Q: What does DFT-r2SCAN give for monoclinic BGa7N8 in Pm?
A: The average distance from the N site to the atoms in its nearest-neighbour shell is 1.864 Å.

Task: estimate the DFT-PBE result for Na2H2NCl in Pm.
Answer: average distance from the N site to the atoms in its nearest-neighbour shell 1.040 Å